Within PBEsol+SOC, Heusler TaCo<sub>2</sub>Al (-0.5% (001) biaxial strain) (remark: doubtful: the smearing may have much effect on the result) is found to have a total magnetic moment per atom of 0.5 μB per atom. As measured, unstrained TaCo2Al (L2_1, Fm-3m) has a saturation moment per atom of 0.375 μB.
Within DFT (r2SCAN), GeSi<sub>4</sub>C [Imm2] is found to have a formation enthalpy of 0.2 eV/atom.
ordered PuAs<sub>0.75</sub>P<sub>0.25</sub> [Pm-3m] (+0.5% (001) biaxial strain) was studied in optB86b-vdW+SOC, where its total magnetic moment per atom equals 2.3 μB per atom.
TaPt<sub>2</sub>Pd [Pmmn] (+1.6% (001) biaxial strain) was studied in hybrid DFT (HSE06), where its computed band gap equals 0.0 eV.
Within evGW0@PBEsol, SnGeSi<sub>2</sub>O<sub>8</sub> [Pm] is found to have a computed lowest direct bandgap of 4.962 eV.
Ca2TaIr4Si3 [P-4m2] was studied in DFT-PBEsol, where its mean density of states in a window of roughly ±0.2 eV centred on E<sub>F</sub> equals 0.580 states/eV per atom, its Voigt–Reuss–Hill shear modulus equals 62.72 GPa, its polycrystalline Young's modulus (Hill) equals 166.8 GPa, its C11 equals 220.7 GPa, its C12 equals 140.9 GPa and its C13 equals 122.5 GPa.
Within DFT (LDA), Li<sub>4</sub>OBr<sub>2</sub> [I4/mmm] (+2% (110) biaxial strain) is found to have an electron band mass of 0.42 m_e.
NbAu [P4/mmm] was studied in AM05, where its mean density of states in a window of roughly ±0.2 eV centred on E<sub>F</sub> equals 0.865 states/eV per atom and its Fermi velocity averaged over the Fermi surface equals 5.356 10⁵ m/s.